compound & system & functional & remark & result \\
\hline
amorphous La2Hf2O7 & reaction La-O + NH3 → La-NH2 + H-O of one molecule with one La-O bond, at one 2.55 Å bond picked as typical, with the attacked La bonded to 8 O, and the leaving O to 1 Hf and 3 La at angles of 101°, 111° and 115° to the bond, in the product & r2SCAN+rVV10 & a learned potential made the glass; other bonds change too; the attacked bond doesn't fully break & distance from the attacked La to the leaving O 2.66 Å; distance from the attacked La to the molecule's N 2.90 Å; distance from the molecule's N to the transferred H 3.86 Å; distance from the leaving O to the transferred H 0.97 Å \\
La2O3 glass & reaction La-O + CH3OH → La-OCH3 + H-O of one molecule with one La-O bond, at one 2.36 Å bond picked for a low transition state, with the attacked La bonded to 6 O, and the leaving O to 4 La at angles of 98°, 102° and 103° to the bond, in the product & r2SCAN+rVV10 & a learned potential made the glass; other bonds change too; the molecule falls apart with no barrier; the attacked bond doesn't fully break & distance from the attacked La to the leaving O 2.60 Å; distance from the attacked La to the molecule's O 2.79 Å; distance from the molecule's O to the transferred H 2.88 Å; distance from the leaving O to the transferred H 0.97 Å \\
LaAlO3 glass & reaction La-O + CH3OH → La-OCH3 + H-O of one molecule with one La-O bond, at one 2.79 Å bond picked for a low transition state, with the attacked La bonded to 6 O, and the leaving O to 4 La at angles of 87°, 127° and 130° to the bond, in the product & r2SCAN+rVV10 & a learned potential made the glass; other bonds change too; the molecule falls apart with no barrier; the attacked bond doesn't fully break & distance from the attacked La to the leaving O 3.09 Å; distance from the attacked La to the molecule's O 2.65 Å; distance from the molecule's O to the transferred H 1.71 Å; distance from the leaving O to the transferred H 0.98 Å \\
La2Si2O7 glass & reaction La-O + H2S → La-SH + H-O of one molecule with one La-O bond, at one 2.41 Å bond picked for a low transition state, with the attacked La bonded to 7 O, and the leaving O to 1 Si and 2 La at angles of 97° and 121° to the bond, in the product & r2SCAN+rVV10 & a learned potential made the glass; other bonds change too; the attacked bond doesn't fully break & distance from the attacked La to the leaving O 2.70 Å; distance from the attacked La to the molecule's S 3.41 Å; distance from the molecule's S to the transferred H 2.11 Å; distance from the leaving O to the transferred H 1.00 Å \\